Relaxed structures from a DFT study of interstitial Na at the Te core of the 30° Shockley partial in CdTe (F-43m)

They can include metastable forms and reference structures, such as a clean host or a free molecule. Learned potentials proposed many of the starting structures, and made any amorphous part.

The defect in the dipole's cell (Cd288NaTe288, charge +3), relaxed in r2SCAN:
577
Lattice="24.8616 -22.7179 1.0841 23.4425 22.7179 -1.3517 0 0 18.5481" pbc="T T T"
Cd 33.171 11.856 -0.657
Cd 17.094 11.762 -0.565
Te 17.128 14.616 -0.556
Te 27.875 7.081 -0.458
Cd 22.497 8.005 -0.458
Cd 30.533 8.052 -0.529
Te 22.477 10.842 -0.494
Te 30.512 10.882 -0.549
Cd 25.155 11.796 -0.49
Te 25.178 14.635 -0.463
Cd 19.82 15.549 -0.473
Cd 27.851 15.601 -0.502
Cd 27.949 4.25 -0.365
Te 19.888 18.398 -0.387
Te 27.913 18.44 -0.418
Cd 22.58 19.36 -0.364
Te 22.841 -0.49 -0.085
Te 30.883 -0.502 -0.122
Cd 17.534 0.472 -0.056
Cd 25.507 0.464 -0.121
Cd 33.496 0.52 -0.127
Te 28.438 -4.265 0.088
Cd 23.038 -3.321 0.106
Cd 31.114 -3.339 0.111
Te 20.364 -4.253 0.217
Te 36.631 -4.208 0.199
Cd 20.438 -7.093 0.286
Cd 36.608 -7.089 0.31
Te 17.762 -8.019 0.446
Cd 15.055 -3.285 0.452
Cd 12.406 -7.117 0.618
Cd 39.34 -3.386 0.606
Te 9.731 -8.035 0.744
Te 12.412 -4.286 0.715
Cd 12.471 0.483 0.722
Cd 7.139 -3.303 0.858
Te 39.601 -0.51 0.913
Te 47.602 -0.514 0.869
Cd 44.951 0.452 0.925
Te 7.31 -0.461 1.003
Cd 4.641 0.492 1.083
Te 4.866 3.325 1.299
Cd 7.554 4.28 1.3
Cd 39.953 4.376 1.326
Te 13.032 3.247 1.401
Te 7.642 7.118 1.404
Te 39.925 7.181 1.415
Cd 10.335 8.035 1.464
Cd 37.244 0.762 1.565
Te 37.251 3.517 1.635
Cd 34.529 8.127 1.631
Cd 13.068 11.8 1.616
Cd 15.763 4.21 1.664
Te 15.735 7.038 1.699
Te 34.527 10.944 1.653
Te 31.891 7.116 1.786
Cd 18.438 7.97 1.804
Te 18.438 10.818 1.762
Te 26.5 10.858 1.827
Cd 21.124 11.766 1.823
Cd 29.169 11.825 1.774
Te 21.16 14.612 1.844
Te 29.187 14.661 1.81
Te 21.252 3.281 1.913
Cd 31.929 4.293 1.866
Te 23.847 7.066 1.868
Cd 26.52 8.023 1.858
Cd 23.841 15.571 1.86
Te 23.914 18.413 1.945
Cd 26.592 19.39 1.913
Te 29.298 3.293 1.962
Cd 23.932 4.232 1.962
Te 26.866 -0.496 2.2
Te 34.881 -0.498 2.198
Cd 21.491 0.464 2.222
Cd 29.518 0.47 2.175
Te 18.808 -0.48 2.34
Cd 24.393 -18.458 2.443
Te 24.387 -4.264 2.426
Te 32.507 -4.254 2.439
Cd 27.061 -3.328 2.39
Te 21.716 -19.439 2.521
Te 24.471 -15.624 2.535
Cd 27.147 -14.662 2.492
Te 27.181 -11.823 2.529
Cd 29.86 -10.878 2.524
Te 29.861 -8.034 2.496
Cd 24.465 -7.102 2.512
Cd 32.542 -7.11 2.533
Cd 35.199 -3.365 2.481
Cd 19.009 -3.323 2.531
Cd 19.17 -14.618 2.641
Te 35.238 -11.834 2.576
Cd 21.825 -10.867 2.596
Te 37.952 -8.052 2.643
Te 21.788 -8.033 2.596
Te 19.144 -11.795 2.709
Cd 40.65 -7.158 2.844
Cd 16.409 -7.072 2.768
Te 16.343 -4.232 2.79
Na 15.037 0.483 2.767
Cd 13.767 -10.859 2.863
Te 13.748 -8.033 2.93
Te 40.706 -4.295 2.923
Cd 43.419 -3.376 3.016
Cd 8.41 -7.085 3.076
Cd 11.129 -3.307 3.059
Te 8.457 -4.248 3.169
Te 11.348 -0.453 3.175
Te 43.598 -0.529 3.23
Cd 40.989 0.508 3.238
Cd 8.666 0.511 3.311
Te 3.314 -0.485 3.393
Cd 0.649 0.467 3.452
Te 8.911 3.334 3.615
Te 41.182 3.312 3.627
Cd 11.609 4.266 3.67
Cd 38.586 8.113 3.746
Te 11.68 7.1 3.796
Te 35.898 7.216 3.938
Cd 35.854 4.418 3.966
Cd 14.383 7.978 4.024
Te 14.407 10.834 3.951
Cd 33.17 11.859 3.981
Te 17.146 3.19 4.059
Te 19.789 7.028 4.136
Cd 30.531 8.053 4.107
Te 22.469 10.826 4.143
Te 30.512 10.883 4.088
Cd 17.096 11.764 4.077
Cd 25.146 11.788 4.146
Te 17.13 14.618 4.082
Cd 27.848 15.6 4.134
Te 33.282 3.323 4.189
Cd 19.847 4.189 4.199
Te 27.873 7.081 4.178
Cd 22.476 7.984 4.18
Te 25.176 14.629 4.174
Cd 19.823 15.55 4.163
Te 19.89 18.398 4.248
Te 27.917 18.439 4.223
Te 25.287 3.286 4.293
Cd 27.947 4.25 4.273
Cd 22.582 19.362 4.266
Te 22.853 -0.495 4.538
Te 30.883 -0.505 4.499
Cd 25.517 0.461 4.503
Cd 33.495 0.519 4.501
Cd 28.395 -18.447 4.71
Te 28.436 -4.267 4.709
Cd 23.033 -3.328 4.739
Cd 31.113 -3.341 4.742
Te 25.714 -19.418 4.751
Cd 20.426 -18.452 4.843
Te 28.483 -15.608 4.803
Cd 31.164 -14.654 4.809
Te 31.211 -11.811 4.842
Cd 25.838 -10.885 4.846
Te 25.821 -8.045 4.823
Cd 28.497 -7.109 4.807
Te 20.36 -4.263 4.847
Te 36.63 -4.207 4.836
Cd 17.66 0.429 4.792
Te 20.471 -15.623 4.939
Cd 23.15 -14.666 4.857
Te 23.161 -11.832 4.9
Cd 33.897 -10.877 4.891
Te 33.917 -8.021 4.859
Cd 20.437 -7.101 4.915
Cd 36.606 -7.088 4.946
Cd 17.797 -10.852 5.032
Te 17.759 -8.021 5.072
Te 15.119 -11.785 5.167
Cd 39.339 -3.386 5.243
Cd 15.066 -3.288 5.162
Cd 12.411 -7.113 5.266
Te 9.734 -8.031 5.388
Te 12.422 -4.281 5.365
Cd 7.142 -3.297 5.505
Te 39.599 -0.51 5.549
Te 47.602 -0.512 5.487
Te 7.332 -0.456 5.627
Cd 12.587 0.536 5.578
Cd 44.951 0.457 5.553
Te 15.167 -0.553 5.727
Cd 4.658 0.491 5.707
Te 4.868 3.323 5.941
Cd 7.556 4.276 5.942
Te 12.954 3.328 6.016
Cd 39.95 4.368 5.961
Te 7.64 7.115 6.043
Te 39.923 7.171 6.049
Cd 10.328 8.046 6.115
Cd 37.24 0.756 6.201
Te 37.248 3.511 6.271
Cd 15.704 4.1 6.322
Te 15.734 6.968 6.34
Cd 34.53 8.121 6.266
Te 34.527 10.937 6.288
Cd 13.066 11.808 6.256
Te 31.891 7.114 6.421
Cd 18.416 7.949 6.446
Te 18.433 10.799 6.399
Cd 29.163 11.821 6.411
Te 29.179 14.656 6.448
Te 21.239 3.269 6.547
Cd 31.933 4.292 6.501
Te 23.841 7.063 6.505
Cd 26.516 8.02 6.494
Te 26.494 10.855 6.464
Cd 21.117 11.755 6.459
Te 21.154 14.602 6.48
Cd 23.835 15.566 6.494
Cd 26.578 19.389 6.544
Te 29.304 3.292 6.595
Cd 23.918 4.231 6.595
Te 23.903 18.408 6.579
Te 26.892 -0.498 6.817
Te 34.873 -0.501 6.833
Cd 29.54 0.47 6.803
Cd 21.611 0.468 6.894
Te 24.408 -4.275 7.043
Cd 27.077 -3.33 7.019
Cd 24.394 -18.457 7.074
Cd 27.146 -14.661 7.123
Te 29.857 -8.033 7.13
Cd 24.474 -7.113 7.14
Te 32.503 -4.255 7.073
Cd 35.195 -3.367 7.117
Te 18.973 -0.529 7.102
Te 21.715 -19.434 7.153
Te 24.468 -15.622 7.168
Te 27.178 -11.822 7.163
Te 35.235 -11.824 7.22
Cd 21.833 -10.887 7.224
Cd 29.857 -10.879 7.158
Te 21.802 -8.055 7.212
Cd 32.54 -7.112 7.169
Cd 19.048 -3.373 7.199
Cd 19.175 -14.649 7.265
Te 19.156 -11.828 7.316
Te 37.95 -8.045 7.282
Cd 16.436 -7.129 7.431
Cd 13.769 -10.875 7.5
Cd 40.65 -7.155 7.481
Te 16.389 -4.301 7.483
Te 13.758 -8.049 7.569
Te 40.706 -4.293 7.56
Cd 8.401 -7.09 7.715
Cd 43.419 -3.374 7.65
Cd 11.128 -3.318 7.702
Te 8.453 -4.254 7.816
Te 11.278 -0.47 7.885
Te 43.601 -0.526 7.861
Cd 40.989 0.506 7.874
Te 3.293 -0.485 8.002
Cd 8.615 0.508 7.98
Cd 0.631 0.47 8.075
Te 8.894 3.332 8.269
Te 41.182 3.31 8.263
Cd 11.59 4.271 8.337
Te 11.672 7.104 8.446
Cd 38.582 8.093 8.383
Cd 35.853 4.408 8.604
Te 35.892 7.206 8.575
Cd 14.385 7.967 8.636
Te 14.406 10.826 8.583
Cd 33.167 11.845 8.615
Te 17.127 3.166 8.715
Cd 30.534 8.05 8.742
Te 30.508 10.879 8.724
Cd 17.093 11.761 8.709
Te 17.127 14.615 8.717
Te 33.28 3.318 8.827
Cd 19.827 4.161 8.843
Te 19.783 7.006 8.77
Te 27.875 7.084 8.812
Cd 22.466 7.974 8.818
Te 22.462 10.817 8.78
Cd 25.139 11.781 8.783
Te 25.165 14.622 8.811
Cd 19.82 15.548 8.798
Cd 27.836 15.593 8.771
Te 25.3 3.289 8.918
Cd 27.957 4.256 8.905
Te 19.884 18.396 8.883
Te 27.891 18.432 8.857
Cd 22.575 19.363 8.901
Te 30.881 -0.505 9.141
Cd 25.612 0.474 9.147
Cd 33.495 0.515 9.141
Te 22.972 -0.512 9.182
Cd 28.387 -18.442 9.345
Te 28.437 -4.266 9.348
Te 25.706 -19.416 9.388
Te 28.478 -15.604 9.439
Cd 31.159 -14.65 9.444
Cd 28.495 -7.109 9.444
Cd 23.093 -3.346 9.373
Cd 31.114 -3.341 9.379
Cd 17.59 0.45 9.402
Cd 20.426 -18.452 9.48
Cd 23.147 -14.668 9.493
Te 23.158 -11.833 9.541
Te 31.206 -11.807 9.479
Cd 25.835 -10.885 9.483
Cd 33.893 -10.874 9.535
Te 25.819 -8.045 9.462
Te 33.914 -8.018 9.498
Te 20.44 -4.324 9.475
Te 36.628 -4.205 9.473
Te 20.469 -15.624 9.58
Cd 20.478 -7.157 9.554
Cd 36.603 -7.085 9.585
Cd 17.819 -10.951 9.656
Te 17.817 -8.128 9.683
Te 15.118 -11.808 9.804
Cd 12.406 -7.152 9.899
Cd 15.098 -3.526 9.879
Cd 39.339 -3.385 9.88
Te 9.726 -8.046 10.023
Te 12.402 -4.317 10.013
Cd 7.112 -3.303 10.138
Te 47.596 -0.511 10.118
Te 39.602 -0.51 10.189
Cd 44.946 0.457 10.189
Te 7.236 -0.461 10.257
Cd 4.579 0.502 10.335
Cd 12.425 0.544 10.259
Te 15.032 -0.681 10.635
Te 4.849 3.328 10.582
Cd 7.537 4.288 10.584
Cd 39.95 4.364 10.6
Te 12.977 3.299 10.656
Te 7.633 7.124 10.682
Te 39.923 7.167 10.69
Cd 37.242 0.753 10.841
Cd 10.326 8.042 10.768
Te 37.248 3.508 10.91
Cd 34.528 8.109 10.905
Te 34.519 10.925 10.925
Cd 13.066 11.802 10.889
Cd 15.733 4.122 10.984
Te 15.729 6.98 10.97
Te 18.431 10.801 11.032
Cd 29.162 11.813 11.048
Cd 31.934 4.289 11.139
Te 23.848 7.069 11.139
Te 31.888 7.11 11.059
Cd 18.416 7.95 11.074
Cd 26.522 8.021 11.13
Te 26.492 10.854 11.1
Cd 21.115 11.755 11.094
Te 21.15 14.602 11.116
Te 29.167 14.647 11.084
Cd 23.829 15.565 11.131
Te 21.267 3.278 11.176
Te 29.304 3.292 11.232
Cd 23.943 4.239 11.223
Te 23.891 18.407 11.216
Cd 26.565 19.389 11.183
Te 26.908 -0.496 11.49
Te 34.873 -0.5 11.473
Cd 21.691 0.488 11.483
Cd 29.554 0.472 11.456
Te 19.074 -0.571 11.582
Cd 24.388 -18.453 11.712
Te 24.423 -4.278 11.704
Te 32.501 -4.253 11.713
Cd 27.091 -3.329 11.665
Te 21.71 -19.433 11.793
Te 24.464 -15.619 11.808
Cd 27.142 -14.658 11.76
Te 27.174 -11.819 11.802
Cd 29.854 -10.877 11.796
Te 29.854 -8.031 11.769
Cd 24.484 -7.115 11.789
Cd 32.537 -7.11 11.809
Cd 19.134 -3.408 11.803
Cd 35.194 -3.366 11.756
Cd 19.177 -14.656 11.915
Te 35.234 -11.827 11.862
Cd 21.833 -10.897 11.872
Te 21.813 -8.064 11.877
Te 37.95 -8.05 11.917
Te 19.156 -11.837 11.983
Cd 16.473 -7.337 12.034
Cd 13.761 -10.903 12.138
Cd 40.649 -7.157 12.117
Te 16.541 -4.512 12.057
Te 13.752 -8.078 12.205
Te 40.705 -4.294 12.197
Cd 11.08 -3.351 12.339
Cd 43.419 -3.374 12.288
Cd 8.389 -7.112 12.351
Te 8.414 -4.278 12.445
Te 11.066 -0.5 12.485
Te 43.605 -0.527 12.502
Cd 40.993 0.506 12.515
Te 3.263 -0.485 12.649
Cd 8.447 0.553 12.611
Cd 0.606 0.471 12.717
Te 8.889 3.346 12.907
Te 41.181 3.31 12.904
Cd 11.617 4.233 12.983
Cd 38.584 8.095 13.023
Te 11.676 7.072 13.089
Cd 35.854 4.409 13.243
Te 35.894 7.207 13.215
Te 14.404 10.824 13.218
Te 17.208 3.229 13.334
Cd 14.381 7.966 13.272
Cd 17.092 11.76 13.344
Cd 33.173 11.852 13.254
Te 19.803 7.049 13.403
Te 27.878 7.085 13.45
Cd 30.537 8.053 13.381
Te 22.469 10.834 13.417
Te 30.513 10.882 13.361
Cd 25.147 11.789 13.421
Te 17.127 14.614 13.353
Te 25.164 14.627 13.448
Cd 19.819 15.548 13.436
Cd 27.834 15.592 13.409
Te 15.098 -0.691 13.455
Te 33.281 3.32 13.467
Cd 19.893 4.216 13.477
Cd 27.959 4.255 13.542
Cd 22.489 7.996 13.455
Te 19.884 18.397 13.522
Te 27.881 18.43 13.494
Cd 22.575 19.363 13.544
Te 25.301 3.291 13.557
Te 22.925 -0.498 13.84
Te 30.887 -0.502 13.794
Cd 17.724 0.477 13.814
Cd 25.576 0.473 13.799
Cd 33.501 0.517 13.786
Te 25.697 -19.415 14.026
Cd 28.374 -18.435 13.986
Te 28.439 -4.264 13.998
Cd 23.094 -3.33 14.021
Cd 31.116 -3.339 14.022
Cd 20.425 -18.453 14.123
Te 28.473 -15.599 14.077
Cd 23.147 -14.667 14.137
Cd 31.155 -14.648 14.086
Te 31.205 -11.805 14.117
Cd 25.835 -10.884 14.126
Te 25.821 -8.044 14.114
Te 33.914 -8.019 14.136
Cd 28.497 -7.108 14.087
Te 20.438 -4.301 14.144
Te 36.628 -4.206 14.109
Te 20.469 -15.625 14.231
Te 23.158 -11.832 14.192
Cd 33.894 -10.876 14.176
Cd 20.47 -7.137 14.199
Cd 36.604 -7.086 14.219
Cd 17.821 -10.94 14.327
Cd 15.124 -3.514 14.269
Te 15.121 -11.806 14.446
Te 17.815 -8.117 14.378
Cd 12.416 -7.127 14.535
Cd 39.339 -3.386 14.517
Te 12.431 -4.29 14.621
Te 9.737 -8.038 14.655
Cd 12.542 0.509 14.67
Cd 7.101 -3.314 14.774
Te 39.604 -0.51 14.827
Te 47.601 -0.512 14.773
Cd 44.95 0.454 14.833
Te 7.18 -0.472 14.909
Cd 4.535 0.508 14.989
Te 4.847 3.331 15.217
Cd 7.537 4.29 15.226
Cd 39.952 4.369 15.24
Te 13.057 3.233 15.272
Te 7.633 7.125 15.321
Te 39.925 7.173 15.331
Cd 10.332 8.027 15.406
Cd 37.247 0.758 15.483
Te 37.25 3.513 15.55
Cd 34.531 8.123 15.542
Cd 13.065 11.804 15.523
Cd 15.797 4.125 15.617
Te 15.738 6.984 15.6
Te 34.528 10.939 15.563
Te 31.892 7.115 15.698
Cd 18.422 7.962 15.71
Te 18.434 10.811 15.669
Te 26.498 10.857 15.737
Cd 21.119 11.762 15.733
Cd 29.167 11.818 15.685
Te 29.176 14.653 15.718
Te 21.265 3.283 15.819
Cd 31.932 4.293 15.778
Te 23.852 7.068 15.777
Cd 26.525 8.022 15.768
Te 21.153 14.609 15.755
Cd 23.834 15.568 15.772
Cd 26.574 19.389 15.828
Te 29.302 3.295 15.872
Cd 23.942 4.235 15.864
Te 23.899 18.41 15.857
Te 26.885 -0.494 16.136
Te 34.881 -0.498 16.116
Cd 21.541 0.467 16.113
Cd 29.535 0.473 16.097
Te 18.881 -0.509 16.192
Cd 27.081 -3.327 16.31
Te 21.71 -19.436 16.434
Cd 24.386 -18.455 16.354
Te 24.466 -15.62 16.449
Cd 27.143 -14.658 16.403
Te 27.176 -11.819 16.442
Cd 29.855 -10.876 16.435
Te 29.858 -8.031 16.409
Cd 24.475 -7.106 16.432
Cd 32.539 -7.108 16.445
Te 24.41 -4.268 16.356
Te 32.505 -4.251 16.353
Cd 19.044 -3.352 16.418
Cd 35.198 -3.366 16.394
Te 35.237 -11.84 16.498
Cd 21.831 -10.878 16.517
Te 21.801 -8.045 16.528
Cd 19.176 -14.645 16.564
Te 19.157 -11.824 16.648
Te 37.95 -8.049 16.552
Cd 16.438 -7.123 16.657
Te 16.393 -4.293 16.655
Cd 13.769 -10.87 16.772
Te 13.761 -8.044 16.84
Cd 40.65 -7.158 16.754
Te 40.706 -4.295 16.834
Cd 43.42 -3.376 16.928
Cd 8.398 -7.101 16.982
Cd 11.111 -3.327 16.967
Te 11.163 -0.477 16.964
Te 8.44 -4.266 17.068
Te 43.604 -0.529 17.142
Cd 8.524 0.528 17.19
Cd 40.994 0.507 17.152
Te 3.281 -0.487 17.324
Cd 0.622 0.467 17.372
Te 8.914 3.33 17.529
Te 41.183 3.311 17.542
Cd 11.65 4.184 17.583
Te 11.69 7.036 17.713
Cd 38.585 8.115 17.659
Cd 35.853 4.42 17.879
Te 35.897 7.218 17.852
Cd 14.379 7.972 17.894
Te 14.404 10.828 17.853
Te 17.216 3.265 17.988
Te 19.81 7.065 18.04
Te 33.282 3.324 18.104
Cd 19.899 4.233 18.116
Te 25.289 3.288 18.202
Te 14.944 -0.575 18.341
Cd 28.379 -18.44 18.626
Te 25.702 -19.418 18.664
Te 28.476 -15.603 18.716
Cd 31.156 -14.648 18.725
Te 25.821 -8.043 18.749
Cd 28.497 -7.108 18.724
Cd 20.427 -18.451 18.763
Cd 23.149 -14.663 18.775
Te 23.161 -11.829 18.828
Te 31.208 -11.806 18.754
Cd 25.837 -10.882 18.764
Cd 33.895 -10.872 18.804
Te 33.918 -8.018 18.77
Te 20.472 -15.623 18.872
Cd 17.798 -10.851 18.954
Te 15.12 -11.783 19.082
